DFT results

Formula  Space group  Case  Functional  Result  measured
hexagonal ordered WSe0.5S1.5  P-6m2, no. 187  -  r2SCAN+rVV10  energy of formation -0.83 eV/atom  -
orthorhombic titanium tungsten oxide Ti21W2O48  Pmm2, no. 25  -  r2SCAN+U  bulk modulus 207 GPa  -
triclinic TcHg10MgSe4S8  P1, no. 1  -  r2SCAN+rVV10  largest atomic moment 3.00 μB; magnetisation 0.00 T; size of the spin polarisation at Fermi level 0.00 %; lead of parallel spins over the best other order -24 meV per magnetic atom  -
orthorhombic hafnium tantalum silicide HfTa3Si2  Cmmm, no. 65  (201) surface plane  r²SCAN  surface energy 2.71 J/m2  -
rock-salt magnesium selenide  -  (100) surface plane  LDA  surface energy 0.47 J/m2  -
hexagonal strontium copper gallium arsenide Sr2CuGa2As3  P-6m2, no. 187  -  r2SCAN+rVV10  density 5.34 g/cm³; energy above competing phases 21 meV/atom; cohesive energy 3.74 eV/atom  -
AcAs  Fm-3m  -  HSE  calculated band gap 0.44 eV  -
α-SnS  Pnma  -  vdW-DF3-opt2  energy of formation -0.54 eV/atom  formation enthalpy = -25 kcal/mol (298 K)
trigonal gallium aluminum sulfide Ga2AlS4  P-3m1, no. 164  -  r2SCAN+rVV10  shear modulus 23 GPa; Young's modulus 58 GPa  -
cubic zirconium nickel nitride Zr4Ni2N  Fd-3m, no. 227  -  r²SCAN  shear modulus 75 GPa; Young's modulus 193 GPa  -
trigonal NiPt2 intermetallic  P-3m1, no. 164  -  r²SCAN  largest atomic moment 1.17 μB; magnetisation 0.00 T; size of the spin polarisation at Fermi level 0.00 %; lead of parallel spins over the best other order -43 meV per magnetic atom  -
orthorhombic AgSrAsO4  Cmcm, no. 63  -  r2SCAN+U, scaled to measurement  energy of Mn²⁺'s emission from r2SCAN+U 2.23 eV  -
Ta6RhS2  I4/mmm  -  rev-vdW-DF2  energy of formation -0.50 eV/atom  -
trigonal PdPtCu intermetallic  P3m1, no. 156  -  r²SCAN  density 14.39 g/cm³; energy above competing phases 26 meV/atom; cohesive energy 4.66 eV/atom; states at Fermi level 1.05 per eV per atom  -
Pd4Sb  C2/m  (40-3) surface  r²SCAN  work function 4.79 eV  -
Sc17Mo3TcO36  P1  -  HSE  calculated band gap 1.48 eV  -